Computed values

According to r2SCAN on HSE06 geometries, a carbon atom occupying an oxygen lattice site in monoclinic ZrO2 in #14 (charge +1, spin 1/2, on the O site with 3 Zr at a mean 2.09 Å, about C1 symmetry, nucleus: Zr with 6 O at 2.08 to 2.26 Å and 1 C at 2.29 Å, 2.29 Å from the atom with the most spin) (remark: this charge is never the stable one; the isotropic part lacks core polarization; in a test radical the isotropic part was over 25% off the all-electron value) has a Zr-91 spin-dipolar hyperfine constant A_dip (A∥ = A_iso + 2A_dip) of -1.51 MHz.

According to DD-PBE0 on HSE06 geometries, a fluorine atom occupying an oxygen lattice site in ZrHfO4 in #7 (polar orthorhombic phase, Hf and Zr in alternate (001) planes, charge 0, spin 1/2, on the O site with 1 Hf and 2 Zr at a mean 2.11 Å, about C1 symmetry, nucleus: Zr with 6 O at 2.11 to 2.39 Å and 1 F at 2.20 Å, with the most spin) (remark: hardly checked against measurements for such a metal; the orbital term is left out, and may be large; the isotropic part lacks core polarization) has a Zr-91 spin-dipolar hyperfine constant A_dip (A∥ = A_iso + 2A_dip) of -13.2 MHz.

According to HSE06, a nitrogen atom occupying an oxygen lattice site in zircon-type ZrSiO4 (charge 0, spin 1/2, about Cs symmetry, nucleus: Zr with 7 O at 2.12 to 2.30 Å and 1 N at 2.19 Å, 2.19 Å from the atom with the most spin) (remark: the isotropic part lacks core polarization) has a Zr-91 spin-dipolar hyperfine constant A_dip (A∥ = A_iso + 2A_dip) of -1.03 MHz.